[r2SCAN] chalcopyrite CdSiP2, +2.4% uniaxial strain along [110]: mean transverse strain ε_trans = -0.740 %
[HSE06] Cs2LiInCl6 (P-3m1), -0.75% uniaxial strain along [1-100]: mean transverse strain ε_trans = 0.126 %
[r2SCAN] tetragonal Mn3Ga, +2% uniaxial strain along [001]: mean transverse strain ε_trans = -0.532 %
[r2SCAN] MgZnO2 (P4/mmm), -0.5% uniaxial strain along [110]: mean transverse strain ε_trans = 0.157 %
[HSE06] Cd3Zn3S2Se4 (P3m1), -0.8% uniaxial strain along [1-100]: mean transverse strain ε_trans = 0.251 %
[r2SCAN] CsAcF4 (P4/mmm), +1% uniaxial strain along [001]: mean transverse strain ε_trans = -0.212 %
[r2SCAN] La2W4SiGe3C2 (I4mm), +1.6% uniaxial strain along [110]: mean transverse strain ε_trans = -0.300 %
[HSE06+D3] HfS2 (R-3m), -0.5% uniaxial strain along [0001]: mean transverse strain ε_trans = 0.009 %
[r2SCAN] Mo2Cr3Fe (R-3m), +3% uniaxial strain along [11-20]: mean transverse strain ε_trans = -0.970 %
[PBEsol] ScAuGe (P6_3mc), +1% uniaxial strain along [11-20]: mean transverse strain ε_trans = -0.347 %
[r2SCAN] Ti3C2N (P-3m1), +2.4% uniaxial strain along [1-100]: mean transverse strain ε_trans = -0.435 %
[r2SCAN] Mg2CdZnO4 (P-4m2), -1% uniaxial strain along [001]: mean transverse strain ε_trans = 0.438 %
[r2SCAN] CaRhNiSi2 (I-4m2), +2.4% uniaxial strain along [110]: mean transverse strain ε_trans = -0.691 %
[HSE06] BaCaAs2 (P-6m2), -1% uniaxial strain along [1-100]: mean transverse strain ε_trans = 0.273 %
[r2SCAN] dolomite (CaMgC2O6), +1.5% uniaxial strain along [0001]: mean transverse strain ε_trans = -0.325 %
[r2SCAN] 2H-ZnS, -0.8% uniaxial strain along [11-20]: mean transverse strain ε_trans = 0.224 %